Simulation summary

At the r2SCAN+D3(BJ) level, BrF3 (space group Cmc21) (+0.5% biaxial strain in the (001) plane) shows an orientationally averaged effective hole mass (harmonic average) of 2.107 m_e. At the GGA-PBE level, ScInO3 (space group P63/mmc) (remark: doubtful) shows an orientationally averaged effective hole mass (harmonic average) of 0.671 m_e. At the GGA-PBE level, InGaO3 (space group Cm, No. 8) (sheared by +1.5% between the [010] and [100] axes) (remark: doubtful) shows an orientationally averaged effective hole mass (harmonic average) of 2.646 m_e. According to GGA-PBE, monoclinic tungsten(VI) oxide (space group P21/c, No. 14) (sheared by +5.4% between the [100] and [010] axes) (remark: doubtful) has an orientationally averaged effective hole mass (harmonic average) of 1.714 m_e. At the GGA-PBE level, PbCdTe2 (space group P3m1, No. 156) (pressure: 0.5 GPa) shows an orientationally averaged effective hole mass (harmonic average) of 0.409 m_e. According to LDA, antiferrodistortive STO (remark: doubtful) has an orientationally averaged effective hole mass (harmonic average) of 1.425 m_e. According to revPBE, Cu2ZnZrS4 (space group I-4, No. 82) (remark: doubtful) has an orientationally averaged effective hole mass (harmonic average) of 1.605 m_e. At the GGA-PBEsol level, YSc2Ga3N6 (space group C2, No. 5) shows an orientationally averaged effective hole mass (harmonic average) of 0.424 m_e.